With transition-state theory with Eckart tunneling on ωB97M-V//ωB97X-D3(BJ), we obtain for the gas-phase protolysis YCp3 + HI → YCp2I + CpH (remark: this method missed its lab check on rates) a log₁₀ of the second-order rate constant (cm³ molecule⁻¹ s⁻¹) in the infinite-pressure limit at 100 °C of -14.3, a log₁₀ of the second-order rate constant (cm³ molecule⁻¹ s⁻¹) in the infinite-pressure limit at 200 °C of -14.1, a log₁₀ of the second-order rate constant (cm³ molecule⁻¹ s⁻¹) in the infinite-pressure limit at 300 °C of -13.9 and a log₁₀ of the second-order rate constant (cm³ molecule⁻¹ s⁻¹) in the infinite-pressure limit at 400 °C of -13.8.
Calculations on Ge transport along the (101̄1)/[12̄10] symmetric tilt grain boundary in hexagonal close-packed Ru with r²SCAN (remark: this method missed its lab check) yield a ΔE_sub of Ge relative to the most stable Ge state there of 0.00 eV and a relative stability of the Ge_Ru–V_Ru pair (energy above the most stable Ge state there) of 1.77 eV.
With r²SCAN, we obtain for an In atom (bonded to 5 O at 2.04 to 2.30 Å) in amorphous In-Ga-Zn oxide (In:Ga:Zn = 1:1:4) (defect-free, quenched sample 5) (remark: such values missed their lab check, which had only other elements; a learned potential made the glass) an indium-115 quadrupolar coupling C_Q of -79 MHz and an asymmetry parameter η of the electric field gradient tensor of 0.89.
With r2SCAN+rVV10, we obtain for the reaction AlCl3(g) → AlCl2* + Cl* (dissociative adsorption; AlCl2 goes to the N atom and Cl to the Al atom) at two top atoms that face each other across a trough (bare Al and bare N) on clean (101̄0) surface of AlN (1.23 nm² surface cell) an Al–N interatomic distance for the new bond in the product structure of 1.93 Å and a Cl–Al interatomic distance for the new bond in the product structure of 2.41 Å.
Calculations on a complex of a magnesium atom occupying a zirconium lattice site and a titanium atom occupying a zirconium lattice site in monoclinic ZrO₂ (P2₁/c) (ground-state configuration in each charge state) with HSE (remark: the pair may not be bound; the supercell may bias an open shell's anisotropy; not checked against measurements) yield a lowest principal elastic dipole moment at charge -3 and EF = Ev (positive sign: defect expands the lattice) of -7.5 eV, an intermediate principal component of the defect elastic dipole in charge state -3, Fermi energy at the valence-band maximum, positive for a defect that expands the host of -5.5 eV and a largest principal elastic dipole component, q = -3, Fermi level referenced to and set at the VBM (positive sign for lattice dilation) of 7.1 eV.
Calculations on the reaction GeCl3* → GeCl2* + Cl* (decomposition of an adsorbed fragment; the group's Cl moves to a surface Si atom that is two bonds from its site, and its Ge atom bonds to a surface Ge atom that is two bonds from its site) at the two atoms of one dimer (Si-GeCl3 and Si-Cl) on otherwise adsorbate-free Si₀.₅Ge₀.₅(001) 2×1 surface, epitaxially strained to Si (−2.0%) (surface cell area 2.36 nm²) with r2SCAN+rVV10 (remark: one random arrangement of the alloy; the reference surface relaxed to a lower form; the surface rearranged as it relaxed) yield a zero-point correction to the activation barrier of -0.01 eV.
With HSE06 at r2SCAN's lattice, we obtain for a complex of a carbon atom occupying an arsenic lattice site and a hydrogen interstitial in AlAs (charge 0, C3v symmetry, local vibrational mode: the 3rd highest of 9, a bend or wag of H across its bond to C, 2-fold degenerate) an ω_harm (64-site cell, 1 k-point) of 575 cm^-1.
With RPBE//rev-vdW-DF2, we obtain for the reaction Ru(acac)3* → Ru(acac)2* + acac* on Al-terminated RuAl(100) precovered with 2.5 CH3 per nm² (1.61 nm² cell, acac: acetylacetonate) (remark: DFT didn't follow the whole path) an activation energy (Ea) relative to the adsorbed reactant state of 0.23 eV.
Calculations on a Hf atom (bonded to 6 O at 1.90 to 2.42 Å; 2.1 Å from the defect's centre; 1.5 Å into the monoclinic HfO2 from the interface) at an O vacancy (charge 0; 3.4 Å into the monoclinic HfO2 from the interface) in a stack of m-HfO₂(001)/a-SiO₂ heterostructure with PBEsol ΔSCF on HSE06 geometries (remark: atoms' shifts narrowly missed their lab check; one small model of the interface; the frozen core made Hf's shifts 21% too large in test molecules) yield a Hf 4f CLS vs. the same atom with the defect absent of -0.73 eV, an initial-state Hf 4f binding energy shift relative to the same atom in the defect-free structure of -0.32 eV and a screening part of the defect-induced Hf 4f core-level shift (same atom, with vs. without the defect) of -0.41 eV.
With rev-vdW-DF2, we obtain for an ordered monolayer of the phosphonic acid C2H7O3P (R-PO(OH)2 → RPO3H* + ½ H2, R = ethyl) on bare Rh(111) surface (4.6 molecules/nm², 2 per cell) (remark: this kind of calculation missed its lab check; such changes were mostly too negative) a work function shift ΔΦ on coating of -2.41 eV.
With HSE, we obtain for a vacancy of Zn in zinc-blende ZnS (F-43m) (net spin 1 μB at charge -1 and 0 μB at charge -2) (remark: one charge is never the lowest (negative U); such values missed their lab check) a 0 K emission peak width (FWHM) for capture of a CBM electron by the -1 charge state of 0.24 eV and a PL FWHM (0 K, hole capture, initial charge -2) of 0.16 eV.
With r²SCAN, we obtain for an added nitrogen atom in amorphous TaC (one cell, migration-limiting saddle on the easiest endless route, neighbours C 1.35 Å, Ta 2.01 Å, Ta 2.06 Å, zero-point energy not included) (remark: not checked against measurements; a cell of the glass isn't fully settled; the settled glass's own saddles weren't calculated, which makes the barrier unsure; an unconverged hop may be higher; for H in metallic glasses such barriers are mostly above the measured ones; a learned potential made the glass) an Ea for permeation from N₂(g) per atom of 1.85 eV and a diffusion barrier of 3.34 eV.